Simulation summary

formula & symmetry & case & functional & transition level above valence band (+1/-1) [eV] & transition level below conduction band (+1/-1) [eV] \\
\hline
chalcopyrite In0.5Ga0.5P & I-42d & hydrogen at an interstitial site & r2SCAN with HSE06 band edges & 1.29 & 0.67 \\